Computed values

Task: estimate the DFT-LDA result for MgRhB4 in Cmmm.
Answer: volume 9.1 Å3/atom

Q: What does r2SCAN meta-GGA give for Mg4HfN4 in P-1?
A: The volume is 12.7 Å3/atom.

Task: estimate the r2SCAN meta-GGA result for Fe2Ge3 in P-4c2.
Answer: formation enthalpy 0.10 eV/atom

Task: estimate the r2SCAN+rVV10 result for Pd3As2Se8 in P-3m1.
Answer: D_calc 5.30 g/cm3, energy relative to competing phases 111 meV atom⁻¹ and cohesive energy of the solid 3.32 eV/atom

Task: estimate the r2SCAN meta-GGA result for KCu2Au3 in P6/mmm.
Answer: formation enthalpy -0.15 eV/atom

Task: estimate the r2SCAN with the coupling to phonons result for trigonal Ti2C in R-3m (spin-orbit: if heavy).
Answer: Sommerfeld constant from r2SCAN with any spin-orbit coupling correction included 6.69 mJ/(mol K²)

Q: What does r2SCAN meta-GGA give for ZrCdTl6 in P4/mmm?
A: The formation enthalpy is 0.06 eV/atom.

Q: What does HSE06+D3 give for InSbTe3 in Pnma?
A: The formation enthalpy is -0.21 eV/atom.

Task: estimate the r2SCAN meta-GGA result for Th4GeSi in I422.
Answer: incompressibility 82 GPa

Task: estimate the r2SCAN meta-GGA result for Ca2Be3N3F in Cmce (temperature: 300, grain: 20).
Answer: phonon thermal conductivity κ_ph in the direction where it is highest, from the Boltzmann equation with r2SCAN at 300 K 10.17 W/(m·K), isotope-pure κ_ph at T = 300 K, averaged over directions (BTE, r2SCAN) 7.74 W/(m·K), Γ_4ph/Γ_total of heat-carrying phonons at 300 K (r2SCAN, BTE) 12.5 %, phonon MFP at 50% of cumulative κ_L at 300 K from the Boltzmann transport equation with r2SCAN 8.8 nm, r2SCAN-BTE κ_l ∥ a at 300 K 2.98 W/(m·K) and lattice contribution to the thermal conductivity along b at 300 K (Boltzmann transport, r2SCAN meta-GGA) 10.17 W/(m·K)

Q: What does DFT (PBEsol) give for BiScTeO6 in P212121?
A: The D_calc is 6.62 g/cm3 and the energy relative to competing phases is -21 meV atom⁻¹.

Task: estimate the HSE06 hybrid DFT result for MoTeO6 in R-3.
Answer: static dielectric constant ε_0 59.2